Formula  Case  Theory  Remark  Result
amorphous SiO2 with a surface OH density of 4.1 nm⁻²  etch step (*O)SiF3 + COF2(g) → *OCOF + SiF4(g) (COF2 breaking the last Si-O back bond; once the site has reacted with 2 HF), reacting Si initially has nearest neighbors F at 1.56, 1.57 and 1.57 Å and O at 1.60 Å and loses its bond to the one at 1.60 Å, 1.45 nm² cell  transition-state theory on rev-vdW-DF2//r2SCAN+rVV10  r2SCAN+rVV10 missed its lab check on barriers; one patch of a glass that a learned potential made; one site of one small amorphous model; the surface is metastable, as it has a lower form  decadic logarithm of the barrier-crossing frequency per vacant site in s⁻¹ from the gas at 1 Torr and 25 °C -21.1; decadic logarithm of the barrier-crossing frequency per vacant site in s⁻¹ from the gas at 1 Torr and 250 °C -12.0; decadic logarithm of the barrier-crossing frequency per vacant site in s⁻¹ from the gas at 1 Torr and 600 °C -6.9; log10(k/s⁻¹) for barrier crossing from the adsorbed state at 25 °C -16.3; log10(k/s⁻¹) for barrier crossing from the adsorbed state at 250 °C -4.7; log10(k/s⁻¹) for barrier crossing from the adsorbed state at 600 °C 1.5
H-covered Si(110)  reaction SnCl4(g) + H* → SnCl3* + HCl(g) (exchange with a surface group; the two bonds swap partners) at a surface Si atom, lateral cell area of 1.25 nm²  transition-state theory on HSE06-D3(BJ)//r2SCAN+rVV10 with a CCSD(T) cluster correction  not checked against measurements  log10 of the number of barrier crossings per second per free site from the gas at 1 Torr, 400 °C -11.3; log10 of the number of barrier crossings per second per free site from the gas at 1 Torr, 600 °C -8.1; log10 of the number of barrier crossings per second per free site from the gas at 1 Torr, 800 °C -6.1; log10 of the number of barrier crossings per second per free site from the gas at 1 Torr, 1000 °C -4.7; log10(k/s⁻¹) from the adsorbed state at 400 °C -2.9; log10(k/s⁻¹) from the adsorbed state at 600 °C 0.8
bare monoclinic HfO2(001)  etch step NF3(g) → F (on 2 Hf) + NF2 (on 1 Hf) (NF3 breaking its N-F bond), 1.06 nm² cell  transition-state theory on r2SCAN+rVV10  not checked against measurements; the surface is metastable, as it has a lower form  common logarithm of the reaction frequency per free site in s⁻¹ at 600 °C, gas supplied at 1 Torr 4.3; log10(k/s⁻¹) from the adsorbed state at 25 °C 11.2; log10(k/s⁻¹) from the adsorbed state at 250 °C 11.8; log10(k/s⁻¹) from the adsorbed state at 600 °C 12.2
H-terminated Si(001)-(2×1) except at the reaction site  reaction Si3H8(g) → Si2H5* + SiH3* (dissociative adsorption; Si2H5 goes to the Si atom and SiH3 to the Ge atom) at neighbouring atoms of two dimers in one row (bare Si and bare Ge), lateral cell area of 2.36 nm²  transition-state theory on RPBE//r2SCAN+rVV10  r2SCAN+rVV10 missed its lab check on barriers; a lower path may exist  log10 of the number of barrier crossings per second per free site from the gas at 1 Torr, 400 °C -3.8; log10 of the number of barrier crossings per second per free site from the gas at 1 Torr, 600 °C -2.8; log10 of the number of barrier crossings per second per free site from the gas at 1 Torr, 800 °C -2.1; log10 of the number of barrier crossings per second per free site from the gas at 1 Torr, 1000 °C -1.6
amorphous Ta2O5 with 4.7 OH per nm²  reaction O-Hf(C5H5)(NMe2)2* + H2O → O-Hf(C5H5)(NMe2)(OH)* + HNMe2 (co-reactant's ligand exchange; following O-H* + HfCp(NMe2)3 → O-Hf(C5H5)(NMe2)2* + HNMe2; the grafted Hf is bonded to one O of the surface), 1.27 nm² cell  transition-state theory on ωB97M-V//r2SCAN+rVV10  r2SCAN+rVV10 missed its lab check on barriers; a higher saddle may lie on the way; a lower path may exist; one patch of a glass that a learned potential made; the barrier may be largely the molecule's release from another site; the products lie above the transition state  log10 of the number of barrier crossings per second per free site from the gas at 1 Torr, 100 °C 3.4; log10 of the number of barrier crossings per second per free site from the gas at 1 Torr, 200 °C 3.0; log10 of the number of barrier crossings per second per free site from the gas at 1 Torr, 300 °C 2.7; log10 of the number of barrier crossings per second per free site from the gas at 1 Torr, 400 °C 2.5; log10(k/s⁻¹) from the adsorbed state at 100 °C 4.3; log10(k/s⁻¹) from the adsorbed state at 200 °C 6.0
β-Si3N4(0001) substrate with reactive-site densities of 6.0 NH2/nm² and 6.0 NH/nm²  reaction N-Hf(NMe2)3* + NH3 → N-Hf(NH2)(NMe2)2* + HNMe2 (co-reactant's ligand exchange; following N-H* + Hf(NMe2)4 → N-Hf(NMe2)3* + HNMe2; the grafted Hf is bonded to one NH and one NH2 of the surface), lateral cell area of 1.50 nm²  transition-state theory on ωB97M-V//r2SCAN+rVV10  r2SCAN+rVV10 missed its lab check on barriers  log10 of the number of barrier crossings per second per free site from the gas at 1 Torr, 100 °C -2.1; log10 of the number of barrier crossings per second per free site from the gas at 1 Torr, 200 °C -1.2; log10 of the number of barrier crossings per second per free site from the gas at 1 Torr, 300 °C -0.6; log10 of the number of barrier crossings per second per free site from the gas at 1 Torr, 400 °C -0.2; log10(k/s⁻¹) from the adsorbed state at 100 °C 0.7; log10(k/s⁻¹) from the adsorbed state at 200 °C 3.3
clean Ge(001)-(2×1) under −1.5% biaxial strain  reaction PH3(g) → PH2* + H* (dissociative adsorption) at the two atoms of one dimer (bare Ge and bare Ge), lateral cell area of 2.48 nm²  transition-state theory on RPBE//r2SCAN+rVV10  r2SCAN+rVV10 missed its lab check on barriers  log10 of the number of barrier crossings per second per free site from the gas at 1 Torr, 300 °C -2.5; log10 of the number of barrier crossings per second per free site from the gas at 1 Torr, 400 °C -1.8; log10 of the number of barrier crossings per second per free site from the gas at 1 Torr, 500 °C -1.3; log10(k/s⁻¹) from the adsorbed state at 300 °C 5.1; log10(k/s⁻¹) from the adsorbed state at 400 °C 6.2; log10(k/s⁻¹) from the adsorbed state at 500 °C 7.0
fluorinated wurtzite ZnO(0001), with 5.6 bridging F per nm²  etch step *ZnF + HF(g) → *ZnF-F + H (on 1 O) (HF splitting its H-F bond), O–Zn = 1.93/1.93/1.93/1.98 Å for one O of the site before the step, 1.08 nm² supercell  transition-state theory on RPBE//r2SCAN+rVV10  not checked against measurements; a barrierless path may exist; the polar slab has an unscreened field  decadic logarithm of the barrier-crossing frequency per vacant site in s⁻¹ from the gas at 1 Torr and 250 °C -4.9; decadic logarithm of the barrier-crossing frequency per vacant site in s⁻¹ from the gas at 1 Torr and 600 °C -1.8; log10(k/s⁻¹) for barrier crossing from the adsorbed state at 25 °C -10.2; log10(k/s⁻¹) for barrier crossing from the adsorbed state at 250 °C -0.2; log10(k/s⁻¹) for barrier crossing from the adsorbed state at 600 °C 5.2
TiN(100) clean surface  reaction SiH4 → SiH3* + H* (dissociative adsorption), lateral cell area of 1.16 nm²  transition-state theory on rev-vdW-DF2//r2SCAN+rVV10  r2SCAN+rVV10 missed its lab check on barriers; its electronic state is in doubt  log10 of the number of barrier crossings per second per free site from the gas at 1 Torr, 100 °C -1.8; log10 of the number of barrier crossings per second per free site from the gas at 1 Torr, 200 °C -0.8; log10 of the number of barrier crossings per second per free site from the gas at 1 Torr, 300 °C -0.1; log10 of the number of barrier crossings per second per free site from the gas at 1 Torr, 400 °C 0.4; log10(k/s⁻¹) from the adsorbed state at 100 °C 4.6; log10(k/s⁻¹) from the adsorbed state at 200 °C 6.4
hydroxylated anatase TiO2(001), with 4.7 terminal OH per nm²  etch step HCl(g) → Cl (on 1 Ti) + H (on 1 O) (HCl splitting its H-Cl bond, starting over Ti and O), 1.28 nm² cell  transition-state theory on ωB97M-V//r2SCAN+rVV10  not checked against measurements  common logarithm of the reaction frequency per free site in s⁻¹ at 25 °C, gas supplied at 1 Torr 2.0; common logarithm of the reaction frequency per free site in s⁻¹ at 250 °C, gas supplied at 1 Torr 2.4; common logarithm of the reaction frequency per free site in s⁻¹ at 600 °C, gas supplied at 1 Torr 2.7; log10(k/s⁻¹) from the adsorbed state at 25 °C 7.3; log10(k/s⁻¹) from the adsorbed state at 250 °C 9.3; log10(k/s⁻¹) from the adsorbed state at 600 °C 10.4
otherwise H-passivated 4H-SiC(000-1) surface with bilayer-high steps  reaction SiH3CH3(g) → SiH2CH3* + H* (dissociative adsorption; SiH2CH3 goes to the C atom and H to the Si atom) at an atom of a step's edge and a top atom bonded to it (bare Si and bare C), lateral cell area of 2.62 nm²  transition-state theory on HSE06-D3(BJ)//r2SCAN+rVV10  r2SCAN+rVV10 missed its lab check on barriers  log10 of the number of barrier crossings per second per free site from the gas at 1 Torr, 1100 °C 2.8; log10 of the number of barrier crossings per second per free site from the gas at 1 Torr, 1350 °C 2.7; log10 of the number of barrier crossings per second per free site from the gas at 1 Torr, 1600 °C 2.6; log10(k/s⁻¹) from the adsorbed state at 1100 °C 10.9; log10(k/s⁻¹) from the adsorbed state at 1350 °C 11.0; log10(k/s⁻¹) from the adsorbed state at 1600 °C 11.1